The coherent twin boundary on (111) in GaP (space group F-43m) (a rotation twin, under 2% tensile biaxial strain in the plane, repeated every 34 Å) was studied in TASK on r2SCAN geometries (remark: not checked against measurements; a shift away from the gap comes only from the repetition), where its calculated bandgap narrowing equals 0.059 eV, its valence-band offset relative to the perfect crystal (positive when the edge is higher) equals -0.006 eV and its conduction band offset relative to the perfect crystal (positive upward) equals -0.064 eV.

Within TASK on r2SCAN geometries, the I_1 stacking fault on (0001) in hexagonal silicon (space group P6_3/mmc, #194) (image separation of 48 Å) (remark: not checked against measurements; a shift away from the gap comes only from the repetition) is found to have a calculated bandgap narrowing of -0.014 eV, a valence-band offset relative to the perfect crystal (positive when the edge is higher) of -0.014 eV and a conduction band offset relative to the perfect crystal (positive upward) of 0.000 eV.

The extrinsic stacking fault on (0001) in CdS (space group P63mc) (repeated every 51 Å) was studied in HSE06 on r2SCAN geometries, where its calculated bandgap narrowing equals 0.038 eV, its valence-band offset relative to the perfect crystal (positive when the edge is higher) equals 0.013 eV, its conduction band offset relative to the perfect crystal (positive upward) equals -0.024 eV and its calculated energy gap E_g of the pristine crystal (no fault) equals 2.194 eV.

Within TASK on r2SCAN geometries, the inversion domain boundary of the type IDB* on (11-20) in InP (space group P63mc) (repeated every 30 Å) (remark: not checked against measurements; a shift away from the gap comes only from the repetition) is found to have a calculated bandgap narrowing of -0.034 eV, a valence-band offset relative to the perfect crystal (positive when the edge is higher) of -0.005 eV and a conduction band offset relative to the perfect crystal (positive upward) of 0.029 eV.

Within DFT-r2SCAN, the three-layer (111) twin lamella in cubic zinc selenide (space group F-43m, #216) (for the pair of interfaces, repeat distance 59 Å) (remark: not checked against measurements; a shift away from the gap comes only from the repetition) is found to have a calculated bandgap narrowing of -0.003 eV, a valence-band offset relative to the perfect crystal (positive when the edge is higher) of 0.004 eV and a conduction band offset relative to the perfect crystal (positive upward) of 0.008 eV.

The prismatic SF lying in the (11-20) plane of hexagonal boron nitride (space group P6_3mc, #186) (displacement vector 1/2[1-101], one fault every 31 Å) was studied in HSE06 on r2SCAN geometries (remark: not checked against measurements), where its calculated bandgap narrowing equals 0.298 eV, its valence-band offset relative to the perfect crystal (positive when the edge is higher) equals 0.038 eV, its conduction band offset relative to the perfect crystal (positive upward) equals -0.260 eV and its calculated energy gap E_g of the pristine crystal (no fault) equals 6.521 eV.

Within HSE06 on r2SCAN geometries, the hexagonal stacking inclusion, four layers thick, on (111) in cubic aluminum antimonide (space group F-43m, #216) (for the pair of interfaces, repeat distance 57 Å) (remark: not checked against measurements) is found to have a calculated bandgap narrowing of 0.076 eV, a valence-band offset relative to the perfect crystal (positive when the edge is higher) of 0.056 eV, a conduction band offset relative to the perfect crystal (positive upward) of -0.020 eV and a calculated energy gap E_g of the pristine crystal (no fault) of 1.767 eV.

The single Shockley stacking fault (1SSF) (4,2) on the (0001) plane of hexagonal silicon carbide (space group P6_3mc, #186) (6H polytype, Zhdanov symbol read towards the Si-terminated face, in-plane biaxial strain of −2% (compressive), fault-fault separation of 45 Å) was studied in TASK on r2SCAN geometries (remark: not checked against measurements; a shift away from the gap comes only from the repetition), where its calculated bandgap narrowing equals 0.185 eV, its valence-band offset relative to the perfect crystal (positive when the edge is higher) equals -0.005 eV and its conduction band offset relative to the perfect crystal (positive upward) equals -0.190 eV.

Within TASK on r2SCAN geometries, the twin lamella three spacings thick on (111) in C (space group Fd-3m) (both faces together, repeated every 49 Å) (remark: not checked against measurements; a shift away from the gap comes only from the repetition) is found to have a calculated bandgap narrowing of -0.008 eV, a valence-band offset relative to the perfect crystal (positive when the edge is higher) of 0.035 eV and a conduction band offset relative to the perfect crystal (positive upward) of 0.043 eV.

Within DFT-r2SCAN, the anion-plane coherent twin interface on (111) in cubic magnesium oxide (space group Fm-3m, #225) (image separation of 29 Å) (remark: not checked against measurements) is found to have a calculated bandgap narrowing of 0.364 eV, a valence-band offset relative to the perfect crystal (positive when the edge is higher) of 0.362 eV and a conduction band offset relative to the perfect crystal (positive upward) of -0.002 eV.

Within DFT-r2SCAN, the coherent twin boundary on (111) in InSb (space group F-43m) (a rotation twin, under 2% tensile biaxial strain in the plane, repeated every 34 Å) (remark: not checked against measurements) is found to have a calculated bandgap narrowing of 0.160 eV, a valence-band offset relative to the perfect crystal (positive when the edge is higher) of 0.152 eV and a conduction band offset relative to the perfect crystal (positive upward) of -0.008 eV.

The (111) ISF in cubic indium arsenide (space group F-43m, #216) (3% compressive strain normal to the plane, including the work done against the constant normal stress, periodic repeat of 48 Å) was studied in DFT-r2SCAN (remark: not checked against measurements; a shift away from the gap comes only from the repetition), where its calculated bandgap narrowing equals 0.009 eV, its valence-band offset relative to the perfect crystal (positive when the edge is higher) equals 0.013 eV and its conduction band offset relative to the perfect crystal (positive upward) equals 0.004 eV.